First-principles data

Q: What does scalar-relativistic r²SCAN give for the hydrogen–tungsten neutral-atom pair in isolation (different orbitals for different spins, lowest state found)?
A: The expectation value of S² (0.07 Å apart) is 8.78, the expectation value of S² (0.1 Å apart) is 8.79, the expectation value of S² (0.125 Å apart) is 8.78, the expectation value of S² (0.15 Å apart) is 8.78, the expectation value of S² (0.2 Å apart) is 8.78 and the expectation value of S² (0.25 Å apart) is 8.78.

Q: What does scalar-relativistic r²SCAN give for the carbon–germanium neutral-atom pair in isolation (different orbitals for different spins, lowest state found)?
A: The expectation value of S² (0.4 Å apart) is 0.00, the expectation value of S² (0.45 Å apart) is 0.00, the expectation value of S² (0.5 Å apart) is 0.00, the expectation value of S² (0.6 Å apart) is 0.00, the expectation value of S² (0.7 Å apart) is 0.00 and the expectation value of S² (0.8 Å apart) is 0.00.

Task: estimate the scalar-relativistic r²SCAN result for the nitrogen–tin neutral-atom pair in isolation (different orbitals for different spins, lowest state found).
Answer: expectation value of S² (1 Å apart) 0.75, expectation value of S² (1.1 Å apart) 0.76, expectation value of S² (1.2 Å apart) 0.76, expectation value of S² (1.3 Å apart) 0.76, expectation value of S² (1.4 Å apart) 0.76 and expectation value of S² (1.5 Å apart) 0.76

Task: estimate the scalar-relativistic r²SCAN result for the nitrogen–silver neutral-atom pair in isolation (different orbitals for different spins, lowest state found).
Answer: expectation value of S² (0.45 Å apart) 2.01, expectation value of S² (0.5 Å apart) 2.02, expectation value of S² (0.6 Å apart) 2.02, expectation value of S² (0.7 Å apart) 2.02, expectation value of S² (0.8 Å apart) 2.01 and expectation value of S² (0.9 Å apart) 2.01

Task: estimate the scalar-relativistic r²SCAN result for the nickel–zirconium neutral-atom pair in isolation (different orbitals for different spins, lowest state found).
Answer: expectation value of S² (1.2 Å apart) 2.33, expectation value of S² (1.3 Å apart) 2.01, expectation value of S² (1.4 Å apart) 2.02, expectation value of S² (1.5 Å apart) 2.01, expectation value of S² (1.6 Å apart) 2.01 and expectation value of S² (1.8 Å apart) 2.01

Task: estimate the scalar-relativistic r²SCAN result for the calcium–nickel neutral-atom pair in isolation (different orbitals for different spins, lowest state found).
Answer: expectation value of S² (0.5 Å apart) 2.02, expectation value of S² (0.6 Å apart) 0.00, expectation value of S² (0.7 Å apart) 0.00, expectation value of S² (0.8 Å apart) 0.00, expectation value of S² (0.9 Å apart) 0.00 and expectation value of S² (1 Å apart) 0.00

Q: What does scalar-relativistic r²SCAN give for an isolated pair of neutral Al and Mn atoms (lowest electronic state found, spin-unrestricted)?
A: The expectation value of S² (1.6 Å apart) is 6.25, the expectation value of S² (1.8 Å apart) is 6.53, the expectation value of S² (2 Å apart) is 6.84 and the expectation value of S² (2.2 Å apart) is 7.09.

Task: estimate the scalar-relativistic r²SCAN result for the nitrogen–neon neutral-atom pair in isolation (different orbitals for different spins, lowest state found).
Answer: expectation value of S² (1.3 Å apart) 0.76, expectation value of S² (1.4 Å apart) 0.76, expectation value of S² (1.5 Å apart) 3.76, expectation value of S² (1.6 Å apart) 3.76, expectation value of S² (1.8 Å apart) 3.75 and expectation value of S² (2 Å apart) 3.75

Task: estimate the scalar-relativistic r²SCAN result for the chromium–manganese neutral-atom pair in isolation (different orbitals for different spins, lowest state found).
Answer: expectation value of S² (1.8 Å apart) 3.88, expectation value of S² (2 Å apart) 4.65 and expectation value of S² (2.2 Å apart) 5.09

Task: estimate the scalar-relativistic r²SCAN result for an isolated pair of neutral P and Te atoms (lowest electronic state found, spin-unrestricted).
Answer: expectation value of S² (0.25 Å apart) 0.75, expectation value of S² (0.3 Å apart) 0.75, expectation value of S² (0.35 Å apart) 0.75, expectation value of S² (0.4 Å apart) 1.15, expectation value of S² (0.45 Å apart) 3.75 and expectation value of S² (0.5 Å apart) 3.75

Task: estimate the scalar-relativistic r²SCAN result for the carbon–phosphorus neutral-atom pair in isolation (different orbitals for different spins, lowest state found).
Answer: expectation value of S² (0.07 Å apart) 3.75, expectation value of S² (0.1 Å apart) 3.75, expectation value of S² (0.125 Å apart) 0.75, expectation value of S² (0.15 Å apart) 0.75, expectation value of S² (0.2 Å apart) 0.75 and expectation value of S² (0.25 Å apart) 0.75

Q: What does scalar-relativistic r²SCAN give for the boron–bromine neutral-atom pair in isolation (different orbitals for different spins, lowest state found)?
A: The expectation value of S² (0.9 Å apart) is 0.00, the expectation value of S² (1 Å apart) is 0.00, the expectation value of S² (1.1 Å apart) is 0.00, the expectation value of S² (1.2 Å apart) is 0.00, the expectation value of S² (1.3 Å apart) is 0.00 and the expectation value of S² (1.4 Å apart) is 0.00.

Q: What does scalar-relativistic r²SCAN give for the sulfur–manganese neutral-atom pair in isolation (different orbitals for different spins, lowest state found)?
A: The expectation value of S² (1.8 Å apart) is 8.81.

Q: What does scalar-relativistic r²SCAN give for the argon–antimony neutral-atom pair in isolation (different orbitals for different spins, lowest state found)?
A: The expectation value of S² (2 Å apart) is 0.76, the expectation value of S² (2.2 Å apart) is 0.76, the expectation value of S² (2.4 Å apart) is 0.76, the expectation value of S² (2.6 Å apart) is 3.75, the expectation value of S² (2.8 Å apart) is 3.75 and the expectation value of S² (3 Å apart) is 3.75.

Task: estimate the scalar-relativistic r²SCAN result for the yttrium–barium neutral-atom pair in isolation (different orbitals for different spins, lowest state found).
Answer: expectation value of S² (1.4 Å apart) 8.76, expectation value of S² (1.5 Å apart) 8.76, expectation value of S² (1.6 Å apart) 3.76, expectation value of S² (1.8 Å apart) 3.76, expectation value of S² (2 Å apart) 3.77 and expectation value of S² (2.2 Å apart) 3.77

Task: estimate the scalar-relativistic r²SCAN result for the cobalt–tellurium neutral-atom pair in isolation (different orbitals for different spins, lowest state found).
Answer: expectation value of S² (0.7 Å apart) 0.76, expectation value of S² (0.8 Å apart) 0.76, expectation value of S² (0.9 Å apart) 0.76, expectation value of S² (1 Å apart) 0.76, expectation value of S² (1.1 Å apart) 0.76 and expectation value of S² (1.2 Å apart) 3.75